formula & symmetry & theory & result \\
\hline
Zr5Si3 & I4/mcm, No. 140 & DFT (r2SCAN) & Si–Si nearest-neighbor distance 2.67 angstrom; Zr–Zr nearest-neighbor distance 2.67 angstrom; shortest Zr–Si bond length 2.76 angstrom \\
Y4AlSi3 & Pmm2 & DFT (r2SCAN) & Si–Si nearest-neighbor distance 2.52 angstrom; shortest Al–Si bond length 2.53 angstrom; shortest Y–Si bond length 2.99 angstrom; shortest Y–Al bond length 3.01 angstrom \\
La2CuAu3 & Pmm2 & DFT (r2SCAN) & shortest Cu–Au bond length 2.57 angstrom; Au–Au nearest-neighbor distance 2.78 angstrom; shortest La–Au bond length 3.18 angstrom; shortest La–Cu bond length 3.24 angstrom \\
YUC2 & R-3m, No. 166 & DFT (r2SCAN) & shortest U–C bond length 2.43 angstrom; shortest Y–C bond length 2.63 angstrom \\
TiTaMn & I4mm, No. 107 & DFT (r2SCAN) & shortest Ta–Mn bond length 2.60 angstrom; shortest Ti–Mn bond length 2.61 angstrom \\
Zr6Si2B & P-62m, No. 189 & DFT (r2SCAN) & shortest Zr–B bond length 2.53 angstrom; shortest Zr–Si bond length 2.85 angstrom \\
Fr2TiAs2 & Ibam, No. 72 & r2SCAN+rVV10 & shortest Ti–As bond length 2.48 angstrom; shortest Fr–As bond length 3.75 angstrom \\
Sc2Ti4Al3C3 & C2/c, No. 15 & DFT (r2SCAN) & shortest Ti–C bond length 2.09 angstrom; shortest Sc–C bond length 2.33 angstrom; Al–Al nearest-neighbor distance 2.72 angstrom \\
Sr3BiP & Pm-3m & r2SCAN+rVV10 & shortest Sr–P bond length 2.86 angstrom; shortest Sr–Bi bond length 4.05 angstrom \\
Mg2Ga2Al3 & Cmmm, No. 65 & DFT (r2SCAN) & Ga–Ga nearest-neighbor distance 2.61 angstrom; Al–Al nearest-neighbor distance 2.72 angstrom; shortest Mg–Ga bond length 2.82 angstrom \\
Cs2RbYBr6 & P2_1/c, No. 14 & r2SCAN+rVV10 & shortest Y–Br bond length 2.78 angstrom; shortest Rb–Br bond length 3.27 angstrom; shortest Cs–Br bond length 3.58 angstrom \\
Ti4Pd2Zn & R-3m & DFT (r2SCAN) & shortest Ti–Pd bond length 2.67 angstrom; Ti–Ti nearest-neighbor distance 2.70 angstrom; shortest Pd–Zn bond length 2.72 angstrom \\
NaLuAs2O7 & C2, No. 5 & DFT (r2SCAN) & shortest As–O bond length 1.66 angstrom; shortest Lu–O bond length 2.17 angstrom; shortest Na–O bond length 2.32 angstrom \\
NdClF2 & Cmcm, No. 63 & DFT (r2SCAN) & shortest Nd–F bond length 2.39 angstrom; shortest Nd–Cl bond length 2.87 angstrom \\
VFe2Pd9 & P4/mmm, No. 123 & DFT (r2SCAN) & shortest Fe–Pd bond length 2.72 angstrom; Pd–Pd nearest-neighbor distance 2.73 angstrom; shortest V–Pd bond length 2.73 angstrom \\
YbYV2O8 & I-4m2 & DFT (r2SCAN) & shortest V–O bond length 1.70 angstrom; shortest Yb–O bond length 2.28 angstrom; shortest Y–O bond length 2.29 angstrom \\